the gas-phase dissociation CoCp(CO)(thf) → Co(CO)(thf) + Cp (thf: tetrahydrofuran) was studied in B2GP-PLYP-D3(BJ)//ωB97X-D3(BJ) (remark: not checked against measurements; a ground state's spin is unsure; spin-contaminated; an electronic state is unsure), where its D_0 equals 2.93 eV.
Within CCSD(T)//ωB97X-D3(BJ), the gas-phase dissociation Co(CO)(NO)(NCMe) → Co(CO)(NO) + MeCN (NCMe: acetonitrile) (remark: not checked against measurements; some of this molecule's thresholds have a large triples correction) is found to have a D_0 of 1.41 eV.
Within CCSD(T)//ωB97X-D3(BJ), the loss of C$_{2}$H$_{4}$ from SnF$_{4}$(C$_{2}$H$_{4}$) to give SnF$_{4}$ in the gas phase (remark: not checked against measurements) is found to have a D_0 of 0.30 eV.
the gas-phase dissociation MnCp(CO)2(N2) → MnCp(CO)(N2) + CO was studied in r2SCAN-D4//ωB97X-D3(BJ) (remark: not checked against measurements; the double hybrid and the other functionals disagree; a ground state's spin is unsure), where its D_0 equals 2.17 eV.
the gas-phase dissociation Pt(NH2)(acac) → Pt(acac) + NH2 (acac: acetylacetonato) was studied in PBE0-D3(BJ)//ωB97X-D3(BJ) (remark: not checked against measurements), where its D_0 equals 3.60 eV.
Within r2SCAN-D4//ωB97X-D3(BJ), the gas-phase dissociation ScEt2(OH) → ScEt(OH) + C2H5 (remark: not checked against measurements) is found to have a D_0 of 2.63 eV.
the gas-phase dissociation CoCp(CO)(CNMe) → CoCp(CO) + CNMe (CNMe: methyl isocyanide) was studied in ωB97M-V//ωB97X-D3(BJ) (remark: not checked against measurements; the double hybrid and the other functionals disagree), where its D_0 equals 1.15 eV.
the gas-phase dissociation Zr(NMe2)3(SMe) → Zr(NMe2)2(SMe) + NMe2 was studied in ωB97M-V//ωB97X-D3(BJ) (remark: not checked against measurements), where its D_0 equals 3.86 eV.
the gas-phase dissociation PMe2(OSiMe3) → PMe2 + OSiMe3 was studied in CCSD(T)//ωB97X-D3(BJ) (remark: not checked against measurements), where its D_0 equals 4.37 eV.
the gas-phase dissociation Sn(MeCp)2 → Sn(MeCp) + MeCp was studied in ωB97M-V//ωB97X-D3(BJ) (remark: not checked against measurements), where its D_0 equals 2.67 eV.
the gas-phase dissociation Ga(SiCl3)Cl2 → GaCl2 + SiCl3 was studied in CCSD(T)//ωB97X-D3(BJ) (remark: not checked against measurements), where its D_0 equals 2.92 eV.
the gas-phase dissociation LaCp2Br → LaCpBr + Cp was studied in ωB97M-V//ωB97X-D3(BJ) (remark: not checked against measurements), where its D_0 equals 4.52 eV.
Within B2GP-PLYP-D3(BJ)//ωB97X-D3(BJ), the gas-phase dissociation Nb(SiMe3)F4 → NbF4 + SiMe3 (remark: not checked against measurements) is found to have a D_0 of 2.11 eV.
Within CCSD(T)//ωB97X-D3(BJ), the gas-phase dissociation CrCp(OH) → CrCp + OH (remark: not checked against measurements) is found to have a D_0 of 4.70 eV.
Within ωB97M-V//ωB97X-D3(BJ), the gas-phase dissociation Zr(OMe)3(OSiMe3) → Zr(OMe)2(OSiMe3) + OCH3 (remark: not checked against measurements) is found to have a D_0 of 4.86 eV.
Within CCSD(T)//ωB97X-D3(BJ), the gas-phase dissociation WF5(OH) → WF4(OH) + F (remark: not checked against measurements) is found to have a D_0 of 4.76 eV.
the gas-phase dissociation LaH(NMe2)2 → LaH(NMe2) + NMe2 was studied in ωB97M-V//ωB97X-D3(BJ) (remark: not checked against measurements), where its D_0 equals 3.62 eV.
Within CCSD(T)//ωB97X-D3(BJ), the gas-phase dissociation Mg(NH2)(NEt2) → Mg(NH2) + NEt2 (remark: not checked against measurements) is found to have a D_0 of 3.14 eV.
the gas-phase dissociation TeMe(OtBu) → Te(OtBu) + CH3 was studied in ωB97M-V//ωB97X-D3(BJ) (remark: not checked against measurements), where its D_0 equals 2.23 eV.
the gas-phase dissociation SeMe(OtBu) → Se(OtBu) + CH3 was studied in PBE0-D3(BJ)//ωB97X-D3(BJ) (remark: not checked against measurements), where its D_0 equals 2.48 eV.
the gas-phase dissociation AlMe2(CH2SiMe3) → AlMe2 + CH2SiMe3 was studied in CCSD(T)//ωB97X-D3(BJ) (remark: not checked against measurements), where its D_0 equals 3.62 eV.
Within CCSD(T)//ωB97X-D3(BJ), the loss of NCO from GeCl$_{3}$(NCO) to give GeCl$_{3}$ in the gas phase (remark: not checked against measurements) is found to have a D_0 of 4.02 eV.
Within r2SCAN-D4//ωB97X-D3(BJ), the gas-phase dissociation MgCp2(OH2) → MgCp2 + H2O (remark: not checked against measurements) is found to have a D_0 of 0.25 eV.
Within B2GP-PLYP-D3(BJ)//ωB97X-D3(BJ), the gas-phase dissociation CrO2H(NMe2) → CrO2(NMe2) + H (remark: not checked against measurements; the double hybrid and the other functionals disagree; spin-contaminated) is found to have a D_0 of 4.06 eV.